Computed values

r2SCAN with HSE06's shift predicts that a-(HfO2)0.529(TiO2)0.413(La2O3)0.058 (remark: a learned potential made the glass) has a theoretical Eg (Tauc) of 4.35 eV and a refractive index at 633 nm of 2.197.

r2SCAN with HSE06's shift predicts that a-Sn6Ge44Sb20S30 (at.%) (remark: a learned potential made the glass; this method failed a lab check: Tauc gap, between like materials) has a theoretical Eg (Tauc) of 0.369 eV.

r2SCAN with HSE06's shift gives a-As5Sb45Se50 (at.%) (remark: a learned potential made the glass; this method failed a lab check: Tauc gap, between like materials) a theoretical Eg (Tauc) of 1.04 eV.

r2SCAN with HSE06's shift gives amorphous Si65B35 oxynitride with 60% N (remark: a learned potential made the glass) a theoretical Eg (Tauc) of 4.58 eV and a refractive index at 633 nm of 1.800.